unsupported 5-cation-layer Hf0.5Zr0.5O2 (-111) slab cleaved from the monoclinic P21/c phase, Hf and Zr on alternating planes, each surface covered with 6 H2O per 44 Å² cell by r2SCAN+rVV10 (remark: not checked against measurements; some molecules are loosely bound and turn easily; sensitive to the arrangement of H) → ECN of cation layer 1 from the higher-vacuum-level face 6.8, ECN of cation layer 2 from the higher-vacuum-level face 6.7, ECN of cation layer 3 from the higher-vacuum-level face 6.7, ECN of cation layer 4 from the higher-vacuum-level face 6.7, ECN of cation layer 5 from the higher-vacuum-level face 6.8
NiSi2, B step (close-packed, with a triangular microfacet) on the (111) surface, fluorite structure, unreconstructed, terrace ending in a whole Si-Ni-Si layer, one layer high, from the vicinal (553) surface with terraces 14.3 Å wide, second lowest-energy edge termination in PBEsol at midway chemical potentials, whose least coordinated atom is Ni with 4 neighbours, with 1 fewer Si atom per period than the crystal and its terraces would have by RPBE on rescaled PBEsol geometries (remark: rough, as it depends on the slab's thickness; such dipoles came out smaller than the few measured ones) → step-edge dipole p_step per unit cell along the step (positive if the work function drops) -0.067 D
Te-substituted 4H-SiC (P63mc, 2.78% of C atoms replaced, dopant density 1.3×10²¹ cm⁻³), periodic array of neutral dopants, site beside 4 Si (hexagonal), at the undoped r2SCAN lattice, site symmetry m, no spin-orbit coupling by LAK on r2SCAN geometries (remark: not checked against measurements; another form is close in energy, and other methods may prefer it; the valence band edge is ill-defined) → theoretical mean energy of the lowest impurity band in the gap (above the valence band edge) 0.17 eV, theoretical bottom of the lowest impurity band in the gap (above the valence band edge) -0.21 eV, theoretical top of the lowest impurity band in the gap (above the valence band edge) 0.56 eV, filling of the lowest impurity band in the gap 100 %, share on Te of the lowest impurity band in the gap 27 %, share on Te's neighbors of the lowest impurity band in the gap 8 %
TiSi2 (titanium disilicide) (Fddd, No. 70), O atoms dispersed at random in the lattice interstices, 2.9 defects per 100 lattice sites by r2SCAN on PBEsol geometries (remark: the interstitials may not be on their most stable site) → approximate Ti share of the projected DOS at the Fermi level 82 %, approximate Si share of the projected DOS at the Fermi level 17 %, approximate O share of the projected DOS at the Fermi level 1 %
interstitially H-doped Σ3 (111)[1-10] symmetric tilt GB in bcc Mo, 1 H per 0.17 nm² of GB, tension ⊥ GB, 0 K, fixed lateral cell, 30-site bicrystal, min. lateral size 4.5 Å, GB–GB distance 14 Å, ε = 0 at the clean bicrystal's length by r2SCAN meta-GGA (remark: not fully relaxed) → largest void radius at 18% strain (measured to the nearest nucleus) 2.7 Å, largest lateral slip between neighbouring atoms (at 18% strain) 1.8 Å
Ni2ZnGe (Fm-3m), r2SCAN structure by HSE06 + Boltzmann transport with a constant mean free path (remark: not checked against measurements) → transverse orbital magnetoresistance Δρ/ρ at Bλ = 100 T nm (averaged over three axes) 0.47 %, transverse orbital magnetoresistance Δρ/ρ at Bλ = 1000 T nm (averaged over three axes) 14 %, orbital LMR at B × MFP = 100 T nm (mean of three axes) 0.13 %, orbital LMR at B × MFP = 1000 T nm (mean of three axes) 5.7 %
α-cristobalite SiO2(101) with 4.9 F per nm², etch step (*O)3SiF + ClF3(g) → (*O)2SiF2 + *OClF2 (ClF3 breaking the Si-O back bond), 1.63 nm² cell by HSE06-D3(BJ)//r2SCAN+rVV10 (remark: r2SCAN+rVV10 missed its lab check on barriers; a lower path may exist) → barrier height ΔE‡ above the adsorbed pre-reaction complex 0.97 eV, transition-state energy relative to the separated reactants 0.74 eV, overall activation barrier ΔE‡ (largest uphill difference between any state and a subsequent one) 0.97 eV
an isolated pair of neutral La and Os atoms, lowest electronic state found, positive if the Os end is positive by scalar-relativistic r2SCAN → μ(R = 1.5 Å) -5.40 D, μ(R = 1.6 Å) -5.57 D, μ(R = 1.8 Å) -5.78 D, μ(R = 2 Å) -6.09 D
beta-silicon nitride (P6_3/m, No. 176), silicon-site osmium (OsSi), μ_tot(q = -5) = 1 μB, μ_tot(q = -6) = 0 μB by r2SCAN meta-GGA (remark: an unsure charge correction; such barriers missed their lab check, and real ones can be far lower) → classical barrier to electron trapping by the defect in charge state -5, from configuration-coordinate curves 0.08 eV, Marcus-theory energy barrier to electron capture, initial charge -5 0.07 eV
initially bare Al(110), after adsorbing 17.8 N per nm², 0.90 nm² cell by r2SCAN+rVV10 (remark: a rebuilt layer, which a real surface needn't reach) → Bader charge averaged over added nitrogen atoms that each bind 4 Al and sit over 0.6 Å below one or more of those -2.51 e, average d(N–Al) (added N bound to 4 Al, one or more of which sit over 0.6 Å above it) 1.895 Å
an isolated pair of neutral Fe and Ga atoms, lowest electronic state found, classical scattering by the repulsive part of the potential, by centre-of-mass energy by scalar-relativistic ωB97M-V (remark: not checked against measurements) → elastic momentum-transfer cross section Qm at 100 eV 3.56 Å², elastic momentum-transfer cross section Qm at 300 eV 2.19 Å², elastic momentum-transfer cross section Qm at 1000 eV 1.13 Å², elastic momentum-transfer cross section Qm at 3000 eV 0.584 Å²
amorphous indium gallium zinc oxide with an atomic ratio of In:Ga:Zn = 4:1:1, O atom (neighbours Ga at 1.93 Å (which has 4 O), In at 2.07 Å (4 O), In at 2.27 Å (6 O), In at 2.51 Å (6 O); 3.47 Å from the defect) at an O vacancy (charge +1; the missing O was bonded to 3 In and 2 Zn; nearest metals In at 2.4 Å, Zn at 2.4 Å, In at 2.5 Å, Zn at 2.5 Å and In at 2.6 Å) by LAK on r2SCAN geometries (remark: not checked against measurements; a learned potential made the glass; it may ionize in a larger cell; this form is never the stable one in HSE06) → ¹⁷O isotropic hfcc -42.1 MHz, smallest-magnitude ¹⁷O A-tensor principal component -32.0 MHz, principal ¹⁷O HFCC (middle in magnitude) -32.6 MHz, principal ¹⁷O hyperfine coupling constant of largest magnitude -61.5 MHz